Simulation summary

| Formula | Symmetry | System | Theory | Remark | Result |
|---|---|---|---|---|---|
| t-ZrO2 | - | under 5 GPa pressure | PBE+SOC | - | conduction-band effective mass 0.76 m₀ |
| trigonal Ga5AlN4As2 | P3m1 | strained +1.5% in shear between [0001] and [1-100] | PET-MAD-S 1.6 (machine-learned potential) | - | strain energy per atom 0.561 meV/atom; shear stress component 0.836 GPa |
| tetragonal LuPtSn2 | P4/mmm | - | vdW-DF-cx | - | density of states N(E) averaged over approximately EF ± 0.2 eV 0.460 states/eV per atom; average vF 6.965 10⁵ m/s |
| hexagonal TiCo6Ge6 | P6/mmm | -4.5% equibiaxial strain in (0001) | DFT-LDA | - | cell volume per atom 11.5 A^3/atom |
| trigonal Pb3Ge2Sn | P3m1 | - | DFT (r2SCAN) | - | density of states N(E) averaged over approximately EF ± 0.2 eV 0.180 states/eV per atom |
| B2 InY | Pm-3m | on the lattice of MgY | PET-MAD-S 1.6 (machine-learned potential) | without LO-TO splitting | top zone-centre optical mode 115 cm-1 |
| NaScF4 | P-6 | +1% biaxial strain in the (11-20) plane | DFT (PBEsol) | - | strain energy per atom 0.938 meV/atom; mean in-plane normal stress in the tension-positive convention 1.463 GPa |
| orthorhombic NbTiGe2Si2 | F222 | - | LAK | - | density of states N(E) averaged over approximately EF ± 0.2 eV 0.263 states/eV per atom |
| trigonal ordered In0.25Ga0.75Te | P3m1 | - | DFT (PBEsol) | - | density of states N(E) averaged over approximately EF ± 0.2 eV 0.023 states/eV per atom |
| orthorhombic SrZrO3 | Pnma | uniaxial strain ∥ [010]: +0.75% | rev-vdW-DF2 | - | conduction-band effective mass 0.63 m₀ |
| hexagonal CuZnO2 | P-6m2 | - | MACE-MPA-0 (machine-learned potential) | without LO-TO splitting | top zone-centre optical mode 418 cm-1 |
| Y2BiSbO7 | Imma | - | hybrid DFT (HSE06) | - | calculated energy gap 3.87 eV |